Computed values

Q: What does r2SCAN give for tetragonal copper cadmium germanium sulfide (space group I-42m)?
A: The electron-phonon coupling λ with 0.1 holes per atom in r2SCAN is 0.25, the logarithmic mean energy of the phonons that couple with 0.1 holes per atom in r2SCAN is 15.0 meV, the superconducting temperature by anisotropic theory with 0.1 holes per atom in r2SCAN is 0.0 K and the superconducting temperature with 0.1 holes per atom in r2SCAN is 0.0 K.

Q: What does r2SCAN give for rhombohedral Ge4Te3Se (space group R3m)?
A: The electron-phonon coupling λ with 0.1 holes per atom in r2SCAN is 0.51, the logarithmic mean energy of the phonons that couple with 0.1 holes per atom in r2SCAN is 8.7 meV, the superconducting temperature by anisotropic theory with 0.1 holes per atom in r2SCAN is 1.1 K and the superconducting temperature with 0.1 holes per atom in r2SCAN is 1.2 K.

Q: What does r2SCAN give for tetragonal Ag2HgGeSe4 (space group I-42m)?
A: The electron-phonon coupling λ with 0.1 holes per atom in r2SCAN is 0.39, the logarithmic mean energy of the phonons that couple with 0.1 holes per atom in r2SCAN is 6.3 meV, the superconducting temperature by anisotropic theory with 0.1 holes per atom in r2SCAN is 0.2 K and the superconducting temperature with 0.1 holes per atom in r2SCAN is 0.2 K.

Q: What does r2SCAN give for CdGaSbS (space group R3m)?
A: The electron-phonon coupling λ with 0.1 holes per atom in r2SCAN is 0.39, the logarithmic mean energy of the phonons that couple with 0.1 holes per atom in r2SCAN is 10.8 meV, the superconducting temperature by anisotropic theory with 0.1 holes per atom in r2SCAN is 0.4 K and the superconducting temperature with 0.1 holes per atom in r2SCAN is 0.4 K.

Task: estimate the r2SCAN result for tetragonal CuIn2PS2 (space group I-4m2).
Answer: electron-phonon coupling λ with 0.1 holes per atom in r2SCAN 0.16, logarithmic mean energy of the phonons that couple with 0.1 holes per atom in r2SCAN 11.7 meV, superconducting temperature by anisotropic theory with 0.1 holes per atom in r2SCAN 0.0 K and superconducting temperature with 0.1 holes per atom in r2SCAN 0.0 K

Task: estimate the r2SCAN result for rhombohedral ZnAlAsS (space group R3m).
Answer: electron-phonon coupling λ with 0.1 holes per atom in r2SCAN 0.45, logarithmic mean energy of the phonons that couple with 0.1 holes per atom in r2SCAN 14.7 meV, superconducting temperature by anisotropic theory with 0.1 holes per atom in r2SCAN 1.3 K and superconducting temperature with 0.1 holes per atom in r2SCAN 1.0 K

Q: What does r2SCAN give for rhombohedral BiAsTeSe2 (space group R3m)?
A: The electron-phonon coupling λ with 0.1 holes per atom in r2SCAN is 0.69, the logarithmic mean energy of the phonons that couple with 0.1 holes per atom in r2SCAN is 6.9 meV, the superconducting temperature by anisotropic theory with 0.1 holes per atom in r2SCAN is 2.7 K and the superconducting temperature with 0.1 holes per atom in r2SCAN is 2.5 K.

Q: What does r2SCAN give for monoclinic Zn3Te2Se (space group Cc)?
A: The electron-phonon coupling λ with 0.1 holes per atom in r2SCAN is 0.31, the logarithmic mean energy of the phonons that couple with 0.1 holes per atom in r2SCAN is 9.8 meV, the superconducting temperature by anisotropic theory with 0.1 holes per atom in r2SCAN is 0.0 K and the superconducting temperature with 0.1 holes per atom in r2SCAN is 0.0 K.